First-principles data

crystal & symmetry & system & method & remark & ΔEf [eV] \\
\hline
Hf4Ta2Al3C3 & C2/c & neutral point defect V_C (site 1 of 2), vs. pure elements, 24 atoms/cell & r²SCAN & - & 3.62 \\
Hf2VZn & P4/mmm & neutral point defect Zn_Hf, vs. pure elements, 32 atoms/cell & HSE06 & doubtful: it includes the strain energy of another functional's geometry & -6.29 \\
MgC2O4 (magnesium oxalate) & P2_1/c & neutral point defect V_O (2-fold site), vs. pure elements, 28 atoms/cell & MACE-MPA-0 (machine-learned potential) & - & 4.87 \\
LiCaAs & P4/nmm & neutral point defect As_Li, vs. pure elements, 24 atoms/cell & HSE06 & doubtful: it includes the strain energy of another functional's geometry & 2.91 \\
Sr2ZnO3 & Immm & neutral point defect V_Zn, vs. pure elements, 30 atoms/cell & r²SCAN+rVV10 & doubtful: it includes the strain energy of another functional's geometry & 3.76 \\
MgScS2 & R-3m & neutral point defect V_Mg, vs. pure elements, 28 atoms/cell & MACE-MPA-0 (machine-learned potential) & - & -0.38 \\
ordered Ga0.75Al0.25As & P2_1 & neutral point defect Ga_i, vs. pure elements, 64 atoms/cell & r²SCAN-L & doubtful: it includes the strain energy of another functional's geometry & 2.52 \\
In4Ga3N7 & R3m & neutral point defect Cu_i, vs. pure elements, 42 atoms/cell & PBEsol+D3 & doubtful: it includes the strain energy of another functional's geometry & 3.16 \\
V2MoCr & P4/mmm & neutral point defect v_V, vs. pure elements, 32 atoms/cell & N12 & doubtful: it includes the strain energy of another functional's geometry & 3.59 \\
W2TiMoTe8 & P1 & neutral point defect V_W, vs. pure elements, 24 atoms/cell & PET-OMAD-S (machine-learned potential) & doubtful: it includes the strain energy of another functional's geometry & 2.24 \\
Ni2Ge (dinickel germanide) & P-62m & neutral point defect V_Ge (site 1 of 2), 27-atom supercell, Ge-rich conditions & HSE06 & doubtful: it includes the strain energy of another functional's geometry & 3.24 \\
MgTiCu4 & F-43m & neutral point defect V_Cu, vs. pure elements, 24 atoms/cell & LDA & doubtful: it includes the strain energy of another functional's geometry & 1.53 \\
ordered Cd0.5Hg0.5Te & P3m1 & neutral point defect V_Te (site 2 of 6), vs. pure elements, 36 atoms/cell & BEEF-vdW & doubtful: it includes the strain energy of another functional's geometry & 1.89 \\
CsAuCdSe2 & C2/m & neutral point defect Au_Cd, vs. pure elements, 30 atoms/cell & mBEEF & doubtful: it includes the strain energy of another functional's geometry & 2.13 \\
Mg3AlB8 & P6/mmm & neutral point defect H_i, vs. pure elements, 48 atoms/cell & optB88-vdW & doubtful: it includes the strain energy of another functional's geometry & 0.86 \\
Y2GaSi2 & P4/mbm & neutral point defect V_Y, vs. pure elements, 30 atoms/cell & PBEsol & doubtful & 3.54 \\
TaW2MoAs6 & Cm & neutral point defect V_W (6-fold site), vs. pure elements, 30 atoms/cell & MS-PBEl & doubtful: it includes the strain energy of another functional's geometry & 1.89 \\
MgHg6Te7 & Cm & neutral Hg interstitial, 42-atom cell, from the pure elements & MS2 & doubtful: it includes the strain energy of another functional's geometry & 1.12 \\
TiSn4S9Se & P1 & neutral point defect Sn_S (site 9 of 9), vs. pure elements, 30 atoms/cell & rVV10 & - & 1.29 \\
Eu2H3Br & P-3m1 & neutral point defect He_i, vs. pure elements, 24 atoms/cell & PBEsol & - & 1.13 \\
MoCo3Si5 & I-4m2 & neutral point defect Si_Co (next to 8 Si), vs. pure elements, 36 atoms/cell & LDA & doubtful: it includes the strain energy of another functional's geometry & 2.33 \\
Sr2CaAg2Al7 & C2/m & neutral Sr interstitial, 36-atom cell, from the pure elements & r²SCAN & - & 2.87 \\
Zr5Sb3 & P6_3/mcm & neutral point defect V_Zr (8-fold site), 32-atom supercell, Zr-rich conditions & r²SCAN & - & 1.08 \\
FeRh2Pt & P4/mmm & neutral point defect Fe_Pt, vs. pure elements, 32 atoms/cell & BEEF-vdW & doubtful: it includes the strain energy of another functional's geometry & 0.42 \\